Calculated properties

Calculations on W_Ru (next to 2 Al, 2 Rh, 4 Ru and 6 Ti) in Ti2Ru3RhAl2 (Pmm2) (1 in every 12 substituted) with r2SCAN+rVV10 (remark: doubtful: it includes the strain energy of another functional's geometry) yield a substitution energy of 2.63 eV.

Calculations on Cu3Au-type VIr3 with r2SCAN+D3(BJ) yield a density of states within about 0.4 eV of the Fermi energy of 0.575 states/eV per atom.